Compound  Space group  Case  Theory  Remark  S 2p binding-energy shift from the defect-free crystal in the initial-state approximation (average of 2 atoms 4.0 Å from the defect center) [eV]  Mo 3d binding-energy shift from the defect-free crystal in the initial-state approximation (average of 2 atoms 4.1 Å from the defect center) [eV]
2H-MoS2  P63/mmc  O on S's site next to Ti on Mo's site, 2H polytype, at the measured lattice, charge -2  r2SCAN meta-GGA  such values missed their lab check, which had only other elements  -0.74  -0.94